Calculated properties

According to r2SCAN, the (1 1 1) surface of VMo4Si3 in I4/mcm, #140 has an E_surf of 2.7 J/m^2. According to r2SCAN, the (0 0 1) surface of Co5Al4Si in P4/mmm, #123 has an E_surf of 2.6 J/m^2. At the the study of a defect (r2SCAN, against HSE06's band edges) level, a sodium interstitial defect (Na(i)) in hexagonal strontium monoaluminate in P63, #173 shows a ΔEf of the defect at midgap under optimal growth conditions for its formation of -1.28 eV and a ΔEf of the interstitial (EF at mid-gap, μ of the pure element) of -1.32 eV. According to r2SCAN+rVV10, YSb3Te6 in R-3m, #166 has a ρ of 6.03 g/cm^3, an energy above the convex hull of competing phases of 13 meV atom⁻¹ and an energy of cohesion of 3.28 eV per atom. According to an optimally tuned hybrid (PBE-based), magnesium monoxide has a computed Eg^dir − Eg (optimally tuned hybrid) of 0.00 eV, an optimally tuned short-range exact-exchange fraction of 34.3 % and a Wannier function spread (tuning orbital) of 0.88 Å². At the r2SCAN level, SmNi2Zn9 in I41/amd, #141 shows a mean atomic volume of 15 Å3/atom. According to r2SCAN+rVV10, Cu4HfTe4 in R3m has a mean atomic volume of 24 Å3/atom. At the r2SCAN level, Ca7ScF16 in Fm-3m, #225 shows a ρ of 3.29 g/cm^3, an energy above the convex hull of competing phases of 33 meV atom⁻¹ and an energy of cohesion of 5.52 eV per atom. At the r2SCAN level, Ac2Sn3 in P-1, #2 shows a mean atomic volume of 33 Å3/atom. According to r2SCAN, the (0 1 1) surface of BaAg2In2 in Pnma, #62 has an E_surf of 0.7 J/m^2. At the HSE06 level, Gd2W4O15 in P21/c, #14 shows a computed minimum vertical gap between the valence and conduction bands of 5.49 eV and a computed Eg^SOC of 5.40 eV. According to r2SCAN, the (1 0 2) surface of MgGa2SiAs4 in I-42m, #121 has a ΔE_ads of undissociated H2 at the r²SCAN level of -0.09 eV. At the r2SCAN level, the (102) surface of FeCo2 in P4/mmm shows a WF of 4.5 eV. According to r2SCAN+rVV10, CsLaCdSe3 in Cmcm, #63 has a ρ of 5.15 g/cm^3, an energy above the convex hull of competing phases of -7 meV atom⁻¹ and an energy of cohesion of 4.06 eV per atom. According to r2SCAN+rVV10, for its lowest face, Dy2NiSi2 in C2/m, #12 has a surface energy of 1.21 J/m^2 and a WF of 2.85 eV. According to HSE06 with spin-orbit coupling, ordered Mg0.25Hg0.75Se in P-43m, #215 has a computed band-gap energy of 0.6 eV. According to the study of a defect in DD-RSH-CAM (on r2SCAN's structures), an aluminum self-interstitial (Al(i)) in magnesium aluminium oxide spinel in Fd-3m, #227 has a deepest defect level from the nearest band edge (DD-RSH-CAM) of 2.67 eV. At the r2SCAN level, Sr2FePdO6 in I4/m shows a net magnetization of 0.0 μ_B/atom. According to HSE06, SrY2Si3O10 in P-1, #2 has a computed band-gap energy of 6.9 eV. At the r2SCAN+rVV10 level, YCuIn in P-62m, #189 shows an elongation of the Wulff polyhedron of 1, a degree of flatness of the equilibrium particle shape of 1.09, a percentage area of the main crystallographic form in the equilibrium habit of 51 %, a surface energy weighted by Wulff facet area fractions of 1.46 J/m^2, a formation energy of a 5 nm nanoparticle of -0.274 eV per atom and an ECS sphericity of 0.96. At the band alignment in G0W0 (on r2SCAN's bands) level, the (001) surface of Pb3(BO3)2 in C2/m shows a G0W0 ionization potential of 6.43 eV, a G0W0 electron affinity of 2.06 eV, a G₀W₀ hole barrier Φh from Si at the lowest-energy surface of 0.49 eV, a G₀W₀ limiting barrier height for carriers from silicon of 0.49 eV and a CBO vs Si (G0W0, most stable face) of 2.56 eV. According to the study of adsorption in HSE06+D4 (starting from r2SCAN's structures), the (20-1) surface of Li5Cu7 in C2/m has a ΔE_ads of S (HSE06-D4) of -2.81 eV. According to r2SCAN, TaSb3O7 in C2221 has a net magnetization of 0.0 μ_B/atom. According to the study of adsorption in HSE06+D4 (starting from r2SCAN's structures), the (11-20) surface of ordered ZnSe0.75S0.25 in R3m, #160 has a ΔE_ads(CO) at the HSE06-D4 level of -0.40 eV.